BaSrTi2O6 (I4mm) / DFT-PBEsol / highest zone-centre vibration of the computed cell: 787.4 cm⁻¹
rock-salt RbH (Fm-3m) / DFT-PBEsol / highest zone-centre vibration of the computed cell: 579.4 cm⁻¹
Al2InGaO6 (aluminum indium gallium oxide) (R3) / DFT-PBEsol / highest zone-centre vibration of the computed cell: 689.7 cm⁻¹ / energy of mixing from In3GaO6 and Al3GaO6 in the R3 structure: 29.92 meV/atom
cubic Na3SbSe4 / DFT-r2SCAN / highest zone-centre vibration of the computed cell: 253.8 cm⁻¹
In4PN3 (P-43m) / PET-OMAD-S (machine-learned potential) / highest zone-centre vibration of the computed cell: 488.4 cm⁻¹ / energy of mixing from InP and InN in the F-43m structure: 115.5 meV/atom
HfTiV2O8 (hafnium titanium vanadium oxide) (C222) / MACE-MPA-0 (machine-learned potential) / highest zone-centre vibration of the computed cell: 761.7 cm⁻¹
CaWO4 (calcium tungsten oxide) (I41/amd) / DFT-PBE / highest zone-centre vibration of the computed cell: 938.7 cm⁻¹
YAl3N4 (Pmmm) / DFT (LDA) / highest zone-centre vibration of the computed cell: 776.5 cm⁻¹
diamond cubic Si (Fd-3m) / GFN1-xTB (tight binding) / highest zone-centre vibration of the computed cell: 440.2 cm⁻¹
SiGe7 (P-43m) / DFT-PBE / highest zone-centre vibration of the computed cell: 364.6 cm⁻¹ / energy of mixing from Si and Ge in the Fd-3m structure: 10.80 meV/atom
γ-SiGe2N4 / DFT-PBEsol / highest zone-centre vibration of the computed cell: 856.2 cm⁻¹ / energy of mixing from Ge3N4 and Si3N4 in the Fd-3m structure: 83.17 meV/atom
Sn3GeSe4 (Pm-3m) / DFT (LDA) / highest zone-centre vibration of the computed cell: 111.2 cm⁻¹
KBiO3 (potassium bismuth oxide) (R-3c) / DFT-PBEsol / highest zone-centre vibration of the computed cell: 619.3 cm⁻¹
beta-SiC / DFT-PBEsol / highest zone-centre vibration of the computed cell: 812.5 cm⁻¹
KZnF3 fluoroperovskite / DFT-PBE / highest zone-centre vibration of the computed cell: 492.3 cm⁻¹
Hf2TeSO10 (Pmc21) / SevenNet-l3i5 (machine-learned potential) / highest zone-centre vibration of the computed cell: 1052 cm⁻¹
Be3Zn3Se3Te2S (P31m) / RPBE (remark: doubtful) / highest zone-centre vibration of the computed cell: 617.3 cm⁻¹
NaLiBi2O6 (R32) / SevenNet-l3i5+D3(BJ) (machine-learned potential) / highest zone-centre vibration of the computed cell: 656.3 cm⁻¹
AlBN2 (P-4m2) / DFT-PBE / highest zone-centre vibration of the computed cell: 926.9 cm⁻¹
cubic perovskite BaTiO3 / DFT-PBE / highest zone-centre vibration of the computed cell: 709.0 cm⁻¹
L12 PdPt3 / DFT-PBEsol / highest zone-centre vibration of the computed cell: 208.6 cm⁻¹
MgSn2Zn3S3Se3 (P31m) / DFT-PBE / highest zone-centre vibration of the computed cell: 312.6 cm⁻¹ / hole mass (harmonic mean over directions): 0.508 m_e
Ba2SrPbHf4O12 (I4/mmm) / SevenNet-l3i5 (machine-learned potential) / highest zone-centre vibration of the computed cell: 799.7 cm⁻¹ / energy of mixing from BaSrHf2O6 and BaPbHf2O6 in the P4/mmm structure: 0.411 meV/atom
Y4P2Se3 (P-6m2) / DFT-r2SCAN / highest zone-centre vibration of the computed cell: 254.8 cm⁻¹